Crystal; Space group; System; Theory; Remark; Result
Li2ZnGeSe4; Pc; at 600 K; DFT (r2SCAN); -; "frequency below which heat is carried (50%) 32 cm-1; frequency below which heat is carried (90%) 69 cm-1"
Nb3LaO9; P21/m; electron carriers; r2SCAN with spin–orbit coupling; -; "Seebeck coefficient at 300 K (doping 1e+18 per cm³) -597 μV/K; Seebeck coefficient at 300 K (doping 1e+19 per cm³) -401 μV/K; Seebeck coefficient at 300 K (doping 1e+20 per cm³) -219 μV/K; Seebeck coefficient at 300 K (doping 1e+21 per cm³) -78 μV/K"
Fe3Mg4Yb4H22; P-43m; holes; r2SCAN with spin–orbit coupling; "The undoped crystal's own electrons and holes change the coefficient by 10 μV/K or more up to 10²¹ per cm³ at 300 K, up to 10²¹ at 600 K and up to 10²¹ at 900 K, and the second set's often at heavier doping and lower temperature too. Those values, of which some even have their sign reversed, hang on the gap, and on giving electrons and holes the same relaxation time. r2SCAN can close a real gap. HSE06 gives these bands a gap of 1.35 eV; The holes are so heavy that they may hop rather than move in bands, which the calculation assumes"; "Seebeck coefficient at 600 K (doping 1e+18 per cm³) -104 μV/K; Seebeck coefficient at 600 K (doping 1e+19 per cm³) -104 μV/K; Seebeck coefficient at 600 K (doping 1e+20 per cm³) -105 μV/K; Seebeck coefficient at 600 K (doping 1e+21 per cm³) -113 μV/K"
calcium metastannate; Cmcm; -; DFT (r2SCAN); -; "nearest neighbours (Sn–O) 2.05 Å; nearest neighbours (Ca–O) 2.31 Å"
CrAgO3F; C2/m; -; r2SCAN+rVV10; -; theoretical least direct gap 1.64 eV
ZnIr2B2; I4/mmm; -; DFT (r2SCAN); -; "plasma energy 2.9 eV; root mean square Fermi speed 0.54 ×10⁶ m/s; coupling weighted logarithmic mean phonon energy 19 meV; coupling weighted root mean square phonon energy 39 meV; lambda times mean square phonon energy 170 meV²; phonon energy below which half of lambda lies 16 meV"
lutetium orthoniobate; P2/c; -; DFT (r2SCAN); -; "rms displacement along one axis at 298 K (Lu) 0.063 Å; rms displacement along one axis at 298 K (Nb) 0.058 Å; rms displacement along one axis at 298 K (O) 0.077 Å"
La2Rh2In; P4/mbm; -; DFT (r2SCAN); -; "rms displacement along one axis at 0 K (La) 0.039 Å; rms displacement along one axis at 0 K (Rh) 0.052 Å; rms displacement along one axis at 0 K (In) 0.043 Å"
RbAuBr2Cl2; C2/c; -; r2SCAN+rVV10; -; "highest phonon frequency 357 cm-1; highest longitudinal phonon frequency at gamma 353 cm-1; mean phonon frequency 126 cm-1; Debye temperature of the mean phonon frequency 242 K; widest phonon gap 75 cm-1; zero point energy 23.5 meV/atom"
Ga5O8H; P63mc; -; DFT (r2SCAN); signs depend on the cell's orientation; "Pockels coefficient (r33) 0.73 pm/V; Pockels coefficient (r13) 0.35 pm/V; Pockels coefficient (r51) 0.23 pm/V"
RbNb2PS10; Pc; at 300 K; DFT (r2SCAN); -; "lattice thermal conductivity 0.53 W/(m K); isotopically pure lattice thermal conductivity 0.54 W/(m K); lattice thermal conductivity in 100 nm grains 0.50 W/(m K); lattice thermal diffusivity 0.37 mm²/s; isochoric heat capacity 1.43 MJ/(m³ K); heat capacity weighted anharmonic linewidth percent of frequency 3.8"
O'3-sodium nickel dioxide; -; -; r2SCAN+U and HSE06; -; static permittivity 8.8
CuPdF4; P21/c; -; r2SCAN+rVV10; -; "rms displacement at 298 K (F, a) 0.111 Å; rms displacement at 298 K (F, b) 0.133 Å; rms displacement at 298 K (F, c) 0.150 Å"
barium aluminum tantalate; R-3m; at 300 K; DFT (r2SCAN); -; "median free path (heat carriers) 41 nm; median speed (heat carriers) 2.7 km/s; median lifetime (heat carriers) 14 ps"
Sc2Ba3O6; I4/mmm; at 600 K; DFT (r2SCAN); -; "frequency below which heat is carried (50%) 64 cm-1; frequency below which heat is carried (90%) 340 cm-1"
In4SbAs3; P-43m; -; r2SCAN+rVV10; -; volume 29.7 Å³ per atom